Simulation summary

amorphous SiO2 surface model (OH coverage = 4.1 nm⁻²), band of the wag of CH2 bonded to C and Si (one mode per cell) at the reacting site after the step O-H* + Si(nPr)Cl3 → O-Si(nPr)Cl2* + HCl, 1.5 nm² cell by GGA-PBEsol (remark: not checked against measurements; one small patch, and a learned potential made the glass; the product may have lower forms; rough, from few k-points) -> infrared intensity per cell, sum of the two in-plane polarizations 22 km/mol